collision theory for hard spheres 5 Å across predicts that the gas-phase oxidative addition CoH(PF3)3 + SiH4 → CoH2(SiH3)(PF3)3 (remark: not checked against measurements; no saddle was found, and the real rate may be far lower; may be far slower at low pressure) has a log10 of an upper bound on the high-pressure-limit rate coefficient in cm³ molecule⁻¹ s⁻¹ at 100 °C of -9.4, a log10 of an upper bound on the high-pressure-limit rate coefficient in cm³ molecule⁻¹ s⁻¹ at 200 °C of -9.3, a log10 of an upper bound on the high-pressure-limit rate coefficient in cm³ molecule⁻¹ s⁻¹ at 300 °C of -9.3 and a log10 of an upper bound on the high-pressure-limit rate coefficient in cm³ molecule⁻¹ s⁻¹ at 400 °C of -9.3.

collision-limit rate theory on CCSD(T)//ωB97X-D3(BJ) gives the gas-phase ligand exchange NbH2Cl3 + BH3 → NbH3Cl2 + BH2Cl (remark: not checked against measurements; no saddle was found, and the real rate may be far lower; the pair may be trapped as a complex) a log10 of an upper bound on the high-pressure-limit rate coefficient in cm³ molecule⁻¹ s⁻¹ at 100 °C of -13.2, a log10 of an upper bound on the high-pressure-limit rate coefficient in cm³ molecule⁻¹ s⁻¹ at 200 °C of -12.3, a log10 of an upper bound on the high-pressure-limit rate coefficient in cm³ molecule⁻¹ s⁻¹ at 300 °C of -11.6 and a log10 of an upper bound on the high-pressure-limit rate coefficient in cm³ molecule⁻¹ s⁻¹ at 400 °C of -11.2.

collision-limit rate theory on PBE0-D3(BJ)//ωB97X-D3(BJ) predicts that the protolytic cleavage of a ligand from ScBr3 by CH3CH(CH3)OH yielding Sc(CH3CH(CH3)O)Br2 and HBr in the gas phase (remark: the same calculation in ωB97M-V missed its lab check on rates; no saddle was found, and the real rate may be far lower; the pair may be trapped as a complex) has a log10 of an upper bound on the high-pressure-limit rate coefficient in cm³ molecule⁻¹ s⁻¹ at 100 °C of -11.3, a log10 of an upper bound on the high-pressure-limit rate coefficient in cm³ molecule⁻¹ s⁻¹ at 200 °C of -11.1, a log10 of an upper bound on the high-pressure-limit rate coefficient in cm³ molecule⁻¹ s⁻¹ at 300 °C of -10.9 and a log10 of an upper bound on the high-pressure-limit rate coefficient in cm³ molecule⁻¹ s⁻¹ at 400 °C of -10.8.

collision-limit rate theory on CCSD(T)//ωB97X-D3(BJ) gives the reaction of ScBr3 with CH3CH2OH to form Sc(CH3CH2O)Br2 and HBr in the gas phase (remark: the same calculation in ωB97M-V missed its lab check on rates; no saddle was found, and the real rate may be far lower; the pair may be trapped as a complex) a log10 of an upper bound on the high-pressure-limit rate coefficient in cm³ molecule⁻¹ s⁻¹ at 100 °C of -10.7, a log10 of an upper bound on the high-pressure-limit rate coefficient in cm³ molecule⁻¹ s⁻¹ at 200 °C of -10.5, a log10 of an upper bound on the high-pressure-limit rate coefficient in cm³ molecule⁻¹ s⁻¹ at 300 °C of -10.4 and a log10 of an upper bound on the high-pressure-limit rate coefficient in cm³ molecule⁻¹ s⁻¹ at 400 °C of -10.3.

collision-limit rate theory on PW6B95-D3(BJ)//ωB97X-D3(BJ) predicts that the gas-phase ligand exchange Ni(tmeda)Cl2 + Al(C2H5)3 → Ni(tmeda)(C2H5)Cl + Al(C2H5)2Cl (tmeda: tetramethylethylenediamine) (remark: not checked against measurements; no saddle was found, and the real rate may be far lower; a ground state's spin is unsure) has a log10 of an upper bound on the high-pressure-limit rate coefficient in cm³ molecule⁻¹ s⁻¹ at 100 °C of -12.4, a log10 of an upper bound on the high-pressure-limit rate coefficient in cm³ molecule⁻¹ s⁻¹ at 200 °C of -11.7, a log10 of an upper bound on the high-pressure-limit rate coefficient in cm³ molecule⁻¹ s⁻¹ at 300 °C of -11.2 and a log10 of an upper bound on the high-pressure-limit rate coefficient in cm³ molecule⁻¹ s⁻¹ at 400 °C of -10.9.

collision-limit rate theory on r²SCAN-D4//ωB97X-D3(BJ) predicts that the gas-phase protolysis In(NH2)2F + NH3 → In(NH2)3 + HF (remark: the same calculation in ωB97M-V missed its lab check on rates; no saddle was found, and the real rate may be far lower) has a log10 of an upper bound on the high-pressure-limit rate coefficient in cm³ molecule⁻¹ s⁻¹ at 100 °C of -19.5, a log10 of an upper bound on the high-pressure-limit rate coefficient in cm³ molecule⁻¹ s⁻¹ at 200 °C of -17.3, a log10 of an upper bound on the high-pressure-limit rate coefficient in cm³ molecule⁻¹ s⁻¹ at 300 °C of -15.9 and a log10 of an upper bound on the high-pressure-limit rate coefficient in cm³ molecule⁻¹ s⁻¹ at 400 °C of -14.9.

collision-limit rate theory on CCSD(T)//ωB97X-D3(BJ) gives the vapor-phase conversion of Pt(CH3)2(CO) into PtH(SiHCl2)(CH3)2(CO) via SiH2Cl2 oxidative addition (remark: the same calculation in ωB97M-V missed its lab check on rates; no saddle was found, and the real rate may be far lower; may be far slower at low pressure; the bond is only partly broken in the product) a log10 of an upper bound on the high-pressure-limit rate coefficient in cm³ molecule⁻¹ s⁻¹ at 100 °C of -9.6, a log10 of an upper bound on the high-pressure-limit rate coefficient in cm³ molecule⁻¹ s⁻¹ at 200 °C of -9.5, a log10 of an upper bound on the high-pressure-limit rate coefficient in cm³ molecule⁻¹ s⁻¹ at 300 °C of -9.5 and a log10 of an upper bound on the high-pressure-limit rate coefficient in cm³ molecule⁻¹ s⁻¹ at 400 °C of -9.5.

collision-limit rate theory on PBE0-D3(BJ)//ωB97X-D3(BJ) predicts that the vapor-phase conversion of Sc(C2H5)Br2 and Zn(C2H5)2 into Sc(C2H5)2Br and Zn(C2H5)Br by exchange of ligands (remark: not checked against measurements; no saddle was found, and the real rate may be far lower) has a log10 of an upper bound on the high-pressure-limit rate coefficient in cm³ molecule⁻¹ s⁻¹ at 100 °C of -16.5, a log10 of an upper bound on the high-pressure-limit rate coefficient in cm³ molecule⁻¹ s⁻¹ at 200 °C of -15.1, a log10 of an upper bound on the high-pressure-limit rate coefficient in cm³ molecule⁻¹ s⁻¹ at 300 °C of -14.1 and a log10 of an upper bound on the high-pressure-limit rate coefficient in cm³ molecule⁻¹ s⁻¹ at 400 °C of -13.4.

collision-limit rate theory on CCSD(T)//ωB97X-D3(BJ) gives the gas-phase ligand exchange Ga(C2H5)2F + Zn(C2H5)2 → Ga(C2H5)3 + Zn(C2H5)F (remark: not checked against measurements; no saddle was found, and the real rate may be far lower) a log10 of an upper bound on the high-pressure-limit rate coefficient in cm³ molecule⁻¹ s⁻¹ at 100 °C of -12.2, a log10 of an upper bound on the high-pressure-limit rate coefficient in cm³ molecule⁻¹ s⁻¹ at 200 °C of -11.7, a log10 of an upper bound on the high-pressure-limit rate coefficient in cm³ molecule⁻¹ s⁻¹ at 300 °C of -11.4 and a log10 of an upper bound on the high-pressure-limit rate coefficient in cm³ molecule⁻¹ s⁻¹ at 400 °C of -11.1.

collision theory for hard spheres 5 Å across predicts that the gas-phase ligand exchange Hf(CH3O)4 + AlCl3 → Hf(CH3O)3Cl + Al(CH3O)Cl2 (remark: not checked against measurements; no saddle was found, and the real rate may be far lower; the pair may be trapped as a complex) has a log10 of an upper bound on the high-pressure-limit rate coefficient in cm³ molecule⁻¹ s⁻¹ at 100 °C of -9.6, a log10 of an upper bound on the high-pressure-limit rate coefficient in cm³ molecule⁻¹ s⁻¹ at 200 °C of -9.6, a log10 of an upper bound on the high-pressure-limit rate coefficient in cm³ molecule⁻¹ s⁻¹ at 300 °C of -9.5 and a log10 of an upper bound on the high-pressure-limit rate coefficient in cm³ molecule⁻¹ s⁻¹ at 400 °C of -9.5.

collision theory for hard spheres 5 Å across gives the gas-phase ligand exchange Co(Me-amd)2 + AlH3 → CoH(Me-amd) + AlH2(Me-amd) (Me-amd: N,N'-dimethylacetamidinate) (remark: not checked against measurements; no saddle was found, and the real rate may be far lower; the pair may be trapped as a complex) a log10 of an upper bound on the high-pressure-limit rate coefficient in cm³ molecule⁻¹ s⁻¹ at 100 °C of -9.4, a log10 of an upper bound on the high-pressure-limit rate coefficient in cm³ molecule⁻¹ s⁻¹ at 200 °C of -9.3, a log10 of an upper bound on the high-pressure-limit rate coefficient in cm³ molecule⁻¹ s⁻¹ at 300 °C of -9.3 and a log10 of an upper bound on the high-pressure-limit rate coefficient in cm³ molecule⁻¹ s⁻¹ at 400 °C of -9.2.

collision-limit rate theory on CCSD(T)//ωB97X-D3(BJ) predicts that the gas-phase protolysis HfHI3 + H2 → HfH2I2 + HI (remark: the same calculation in ωB97M-V missed its lab check on rates; no saddle was found, and the real rate may be far lower) has a log10 of an upper bound on the high-pressure-limit rate coefficient in cm³ molecule⁻¹ s⁻¹ at 100 °C of -34.7, a log10 of an upper bound on the high-pressure-limit rate coefficient in cm³ molecule⁻¹ s⁻¹ at 200 °C of -28.8, a log10 of an upper bound on the high-pressure-limit rate coefficient in cm³ molecule⁻¹ s⁻¹ at 300 °C of -25.0 and a log10 of an upper bound on the high-pressure-limit rate coefficient in cm³ molecule⁻¹ s⁻¹ at 400 °C of -22.4.

collision-limit rate theory on CCSD(T)//ωB97X-D3(BJ) predicts that the vapor-phase conversion of HfH2F2 and BH3 into HfH3F and BH2F by exchange of ligands (remark: not checked against measurements; no saddle was found, and the real rate may be far lower; the pair may be trapped as a complex) has a log10 of an upper bound on the high-pressure-limit rate coefficient in cm³ molecule⁻¹ s⁻¹ at 100 °C of -22.7, a log10 of an upper bound on the high-pressure-limit rate coefficient in cm³ molecule⁻¹ s⁻¹ at 200 °C of -19.7, a log10 of an upper bound on the high-pressure-limit rate coefficient in cm³ molecule⁻¹ s⁻¹ at 300 °C of -17.8 and a log10 of an upper bound on the high-pressure-limit rate coefficient in cm³ molecule⁻¹ s⁻¹ at 400 °C of -16.5.

collision-limit rate theory on PBE0-D3(BJ)//ωB97X-D3(BJ) gives the metathesis reaction RuCl2(CO)3(g) + SiH3N(CH3)2(g) → Ru(N(CH3)2)Cl(CO)3(g) + SiH3Cl(g) (remark: not checked against measurements; no saddle was found, and the real rate may be far lower; the pair may be trapped as a complex) a log10 of an upper bound on the high-pressure-limit rate coefficient in cm³ molecule⁻¹ s⁻¹ at 100 °C of -10.2, a log10 of an upper bound on the high-pressure-limit rate coefficient in cm³ molecule⁻¹ s⁻¹ at 200 °C of -10.3, a log10 of an upper bound on the high-pressure-limit rate coefficient in cm³ molecule⁻¹ s⁻¹ at 300 °C of -10.4 and a log10 of an upper bound on the high-pressure-limit rate coefficient in cm³ molecule⁻¹ s⁻¹ at 400 °C of -10.4.

collision-limit rate theory on PW6B95-D3(BJ)//ωB97X-D3(BJ) predicts that the protolytic cleavage of a ligand from Al(CH3)2Cl by (CH3)3CNH2 yielding Al((CH3)3CNH)(CH3)2 and HCl in the gas phase (remark: the same calculation in ωB97M-V missed its lab check on rates; no saddle was found, and the real rate may be far lower) has a log10 of an upper bound on the high-pressure-limit rate coefficient in cm³ molecule⁻¹ s⁻¹ at 100 °C of -22.0, a log10 of an upper bound on the high-pressure-limit rate coefficient in cm³ molecule⁻¹ s⁻¹ at 200 °C of -19.7, a log10 of an upper bound on the high-pressure-limit rate coefficient in cm³ molecule⁻¹ s⁻¹ at 300 °C of -18.2 and a log10 of an upper bound on the high-pressure-limit rate coefficient in cm³ molecule⁻¹ s⁻¹ at 400 °C of -17.1.

collision-limit rate theory on PW6B95-D3(BJ)//ωB97X-D3(BJ) predicts that the reaction of Ti(CH3O)3Br with CH3OH to form Ti(CH3O)4 and HBr in the gas phase (remark: the same calculation in ωB97M-V missed its lab check on rates; no saddle was found, and the real rate may be far lower; a second search found a slower path, over a saddle) has a log10 of an upper bound on the high-pressure-limit rate coefficient in cm³ molecule⁻¹ s⁻¹ at 100 °C of -15.3, a log10 of an upper bound on the high-pressure-limit rate coefficient in cm³ molecule⁻¹ s⁻¹ at 200 °C of -14.2, a log10 of an upper bound on the high-pressure-limit rate coefficient in cm³ molecule⁻¹ s⁻¹ at 300 °C of -13.5 and a log10 of an upper bound on the high-pressure-limit rate coefficient in cm³ molecule⁻¹ s⁻¹ at 400 °C of -13.0.

collision-limit rate theory on PBE0-D3(BJ)//ωB97X-D3(BJ) gives the reaction of In(CH3O)2F with CH3OH to form In(CH3O)3 and HF in the gas phase (remark: the same calculation in ωB97M-V missed its lab check on rates; no saddle was found, and the real rate may be far lower) a log10 of an upper bound on the high-pressure-limit rate coefficient in cm³ molecule⁻¹ s⁻¹ at 100 °C of -15.5, a log10 of an upper bound on the high-pressure-limit rate coefficient in cm³ molecule⁻¹ s⁻¹ at 200 °C of -14.5, a log10 of an upper bound on the high-pressure-limit rate coefficient in cm³ molecule⁻¹ s⁻¹ at 300 °C of -13.8 and a log10 of an upper bound on the high-pressure-limit rate coefficient in cm³ molecule⁻¹ s⁻¹ at 400 °C of -13.3.

collision theory for hard spheres 5 Å across gives the vapor-phase conversion of MoF5 and AlH(CH3)2 into MoHF4 and Al(CH3)2F by exchange of ligands (remark: not checked against measurements; no saddle was found, and the real rate may be far lower; one step's saddle wasn't found in DFT; the pair may be trapped as a complex) a log10 of an upper bound on the high-pressure-limit rate coefficient in cm³ molecule⁻¹ s⁻¹ at 100 °C of -9.5, a log10 of an upper bound on the high-pressure-limit rate coefficient in cm³ molecule⁻¹ s⁻¹ at 200 °C of -9.4, a log10 of an upper bound on the high-pressure-limit rate coefficient in cm³ molecule⁻¹ s⁻¹ at 300 °C of -9.4 and a log10 of an upper bound on the high-pressure-limit rate coefficient in cm³ molecule⁻¹ s⁻¹ at 400 °C of -9.4.

collision theory for hard spheres 5 Å across predicts that the gas-phase abstraction Pt(MeCp)(CH3)3 + F → Pt(MeCp)(CH2)(CH3)2 + HF (remark: not checked against measurements; no saddle was found, and the real rate may be far lower) has a log10 of an upper bound on the high-pressure-limit rate coefficient in cm³ molecule⁻¹ s⁻¹ at 100 °C of -9.3, a log10 of an upper bound on the high-pressure-limit rate coefficient in cm³ molecule⁻¹ s⁻¹ at 200 °C of -9.2, a log10 of an upper bound on the high-pressure-limit rate coefficient in cm³ molecule⁻¹ s⁻¹ at 300 °C of -9.2 and a log10 of an upper bound on the high-pressure-limit rate coefficient in cm³ molecule⁻¹ s⁻¹ at 400 °C of -9.2.

collision-limit rate theory on ωB97M-V//ωB97X-D3(BJ) predicts that the gas-phase protolysis ZrF4 + (CH3)3CNH2 → Zr((CH3)3CNH)F3 + HF (remark: this method missed its lab check on rates; no saddle was found, and the real rate may be far lower) has a log10 of an upper bound on the high-pressure-limit rate coefficient in cm³ molecule⁻¹ s⁻¹ at 100 °C of -23.8, a log10 of an upper bound on the high-pressure-limit rate coefficient in cm³ molecule⁻¹ s⁻¹ at 200 °C of -21.0, a log10 of an upper bound on the high-pressure-limit rate coefficient in cm³ molecule⁻¹ s⁻¹ at 300 °C of -19.1 and a log10 of an upper bound on the high-pressure-limit rate coefficient in cm³ molecule⁻¹ s⁻¹ at 400 °C of -17.8.

collision-limit rate theory on CCSD(T)//ωB97X-D3(BJ) gives the protolytic cleavage of a ligand from HfF4 by (CH3)2NNH2 yielding Hf(CH3N(CH3)NH)F3 and HF in the gas phase (remark: the same calculation in ωB97M-V missed its lab check on rates; no saddle was found, and the real rate may be far lower) a log10 of an upper bound on the high-pressure-limit rate coefficient in cm³ molecule⁻¹ s⁻¹ at 100 °C of -15.9, a log10 of an upper bound on the high-pressure-limit rate coefficient in cm³ molecule⁻¹ s⁻¹ at 200 °C of -14.7, a log10 of an upper bound on the high-pressure-limit rate coefficient in cm³ molecule⁻¹ s⁻¹ at 300 °C of -13.9 and a log10 of an upper bound on the high-pressure-limit rate coefficient in cm³ molecule⁻¹ s⁻¹ at 400 °C of -13.4.

collision-limit rate theory on ωB97M-V//ωB97X-D3(BJ) gives Br + Hf(CH3O)4 → HBr + Hf(CH3O)3(HCHO) (abstraction, gas phase) (remark: not checked against measurements; no saddle was found, and the real rate may be far lower) a log10 of an upper bound on the high-pressure-limit rate coefficient in cm³ molecule⁻¹ s⁻¹ at 100 °C of -11.1, a log10 of an upper bound on the high-pressure-limit rate coefficient in cm³ molecule⁻¹ s⁻¹ at 200 °C of -10.1, a log10 of an upper bound on the high-pressure-limit rate coefficient in cm³ molecule⁻¹ s⁻¹ at 300 °C of -9.7 and a log10 of an upper bound on the high-pressure-limit rate coefficient in cm³ molecule⁻¹ s⁻¹ at 400 °C of -9.5.

collision-limit rate theory on PW6B95-D3(BJ)//ωB97X-D3(BJ) predicts that the vapor-phase conversion of MoHCl3 and BH3 into MoH2Cl2 and BH2Cl by exchange of ligands (remark: not checked against measurements; no saddle was found, and the real rate may be far lower) has a log10 of an upper bound on the high-pressure-limit rate coefficient in cm³ molecule⁻¹ s⁻¹ at 100 °C of -14.4, a log10 of an upper bound on the high-pressure-limit rate coefficient in cm³ molecule⁻¹ s⁻¹ at 200 °C of -13.0, a log10 of an upper bound on the high-pressure-limit rate coefficient in cm³ molecule⁻¹ s⁻¹ at 300 °C of -12.1 and a log10 of an upper bound on the high-pressure-limit rate coefficient in cm³ molecule⁻¹ s⁻¹ at 400 °C of -11.5.

collision-limit rate theory on ωB97M-V//ωB97X-D3(BJ) gives the protolytic cleavage of a ligand from IrCl3 by CH3CH(CH3)OH yielding Ir(CH3CH(CH3)O)Cl2 and HCl in the gas phase (remark: this method missed its lab check on rates; no saddle was found, and the real rate may be far lower; needs a change of spin, so may be far slower; the pair may be trapped as a complex; strong spin-orbit coupling is left out) a log10 of the upper limit to the high-pressure rate constant (cm³ molecule⁻¹ s⁻¹) for the singlet pathway at 100 °C of -13.0, a log10 of the upper limit to the high-pressure rate constant (cm³ molecule⁻¹ s⁻¹) for the singlet pathway at 200 °C of -12.8, a log10 of the upper limit to the high-pressure rate constant (cm³ molecule⁻¹ s⁻¹) for the singlet pathway at 300 °C of -12.7 and a log10 of the upper limit to the high-pressure rate constant (cm³ molecule⁻¹ s⁻¹) for the singlet pathway at 400 °C of -12.6.

collision-limit rate theory on ωB97M-V//ωB97X-D3(BJ) predicts that the vapor-phase conversion of Sc(C2H5)Cl2 and Zn(C2H5)2 into Sc(C2H5)2Cl and Zn(C2H5)Cl by exchange of ligands (remark: not checked against measurements; no saddle was found, and the real rate may be far lower) has a log10 of an upper bound on the high-pressure-limit rate coefficient in cm³ molecule⁻¹ s⁻¹ at 100 °C of -18.4, a log10 of an upper bound on the high-pressure-limit rate coefficient in cm³ molecule⁻¹ s⁻¹ at 200 °C of -16.5, a log10 of an upper bound on the high-pressure-limit rate coefficient in cm³ molecule⁻¹ s⁻¹ at 300 °C of -15.3 and a log10 of an upper bound on the high-pressure-limit rate coefficient in cm³ molecule⁻¹ s⁻¹ at 400 °C of -14.5.

collision-limit rate theory on CCSD(T)//ωB97X-D3(BJ) gives the vapor-phase conversion of Hf(CH3)2I2 and Al(CH3)3 into Hf(CH3)3I and Al(CH3)2I by exchange of ligands (remark: not checked against measurements; no saddle was found, and the real rate may be far lower) a log10 of an upper bound on the high-pressure-limit rate coefficient in cm³ molecule⁻¹ s⁻¹ at 100 °C of -13.4, a log10 of an upper bound on the high-pressure-limit rate coefficient in cm³ molecule⁻¹ s⁻¹ at 200 °C of -12.4, a log10 of an upper bound on the high-pressure-limit rate coefficient in cm³ molecule⁻¹ s⁻¹ at 300 °C of -11.7 and a log10 of an upper bound on the high-pressure-limit rate coefficient in cm³ molecule⁻¹ s⁻¹ at 400 °C of -11.2.

collision-limit rate theory on r²SCAN-D4//ωB97X-D3(BJ) gives the protolytic cleavage of a ligand from ScBr3 by (CH3)2NNH2 yielding Sc(CH3N(CH3)NH)Br2 and HBr in the gas phase (remark: the same calculation in ωB97M-V missed its lab check on rates; no saddle was found, and the real rate may be far lower; the pair may be trapped as a complex) a log10 of an upper bound on the high-pressure-limit rate coefficient in cm³ molecule⁻¹ s⁻¹ at 100 °C of -12.2, a log10 of an upper bound on the high-pressure-limit rate coefficient in cm³ molecule⁻¹ s⁻¹ at 200 °C of -11.9, a log10 of an upper bound on the high-pressure-limit rate coefficient in cm³ molecule⁻¹ s⁻¹ at 300 °C of -11.6 and a log10 of an upper bound on the high-pressure-limit rate coefficient in cm³ molecule⁻¹ s⁻¹ at 400 °C of -11.4.

collision-limit rate theory on r²SCAN-D4//ωB97X-D3(BJ) predicts that the reaction of Sc(CH3O)Br2 with CH3OH to form Sc(CH3O)2Br and HBr in the gas phase (remark: the same calculation in ωB97M-V missed its lab check on rates; no saddle was found, and the real rate may be far lower; the pair may be trapped as a complex) has a log10 of an upper bound on the high-pressure-limit rate coefficient in cm³ molecule⁻¹ s⁻¹ at 100 °C of -14.1, a log10 of an upper bound on the high-pressure-limit rate coefficient in cm³ molecule⁻¹ s⁻¹ at 200 °C of -13.2, a log10 of an upper bound on the high-pressure-limit rate coefficient in cm³ molecule⁻¹ s⁻¹ at 300 °C of -12.6 and a log10 of an upper bound on the high-pressure-limit rate coefficient in cm³ molecule⁻¹ s⁻¹ at 400 °C of -12.2.

collision-limit rate theory on CCSD(T)//ωB97X-D3(BJ) predicts that the vapor-phase conversion of WH3(O)Cl and BH3 into WH4(O) and BH2Cl by exchange of ligands (remark: not checked against measurements; no saddle was found, and the real rate may be far lower; the pair may be trapped as a complex) has a log10 of an upper bound on the high-pressure-limit rate coefficient in cm³ molecule⁻¹ s⁻¹ at 100 °C of -22.6, a log10 of an upper bound on the high-pressure-limit rate coefficient in cm³ molecule⁻¹ s⁻¹ at 200 °C of -19.6, a log10 of an upper bound on the high-pressure-limit rate coefficient in cm³ molecule⁻¹ s⁻¹ at 300 °C of -17.6 and a log10 of an upper bound on the high-pressure-limit rate coefficient in cm³ molecule⁻¹ s⁻¹ at 400 °C of -16.2.

collision-limit rate theory on CCSD(T)//ωB97X-D3(BJ) gives the reaction of Mo(NH2)3Cl2 with NH3 to form Mo(NH2)4Cl and HCl in the gas phase (remark: the same calculation in ωB97M-V missed its lab check on rates; no saddle was found, and the real rate may be far lower; a second search found a slower path, over a saddle) a log10 of an upper bound on the high-pressure-limit rate coefficient in cm³ molecule⁻¹ s⁻¹ at 100 °C of -18.9, a log10 of an upper bound on the high-pressure-limit rate coefficient in cm³ molecule⁻¹ s⁻¹ at 200 °C of -16.6, a log10 of an upper bound on the high-pressure-limit rate coefficient in cm³ molecule⁻¹ s⁻¹ at 300 °C of -15.1 and a log10 of an upper bound on the high-pressure-limit rate coefficient in cm³ molecule⁻¹ s⁻¹ at 400 °C of -14.1.

collision-limit rate theory on r²SCAN-D4//ωB97X-D3(BJ) gives the vapor-phase conversion of Ta(CH3)2F3 and Al(CH3)3 into Ta(CH3)3F2 and Al(CH3)2F by exchange of ligands (remark: not checked against measurements; no saddle was found, and the real rate may be far lower) a log10 of an upper bound on the high-pressure-limit rate coefficient in cm³ molecule⁻¹ s⁻¹ at 100 °C of -9.5, a log10 of an upper bound on the high-pressure-limit rate coefficient in cm³ molecule⁻¹ s⁻¹ at 200 °C of -9.5, a log10 of an upper bound on the high-pressure-limit rate coefficient in cm³ molecule⁻¹ s⁻¹ at 300 °C of -9.5 and a log10 of an upper bound on the high-pressure-limit rate coefficient in cm³ molecule⁻¹ s⁻¹ at 400 °C of -9.4.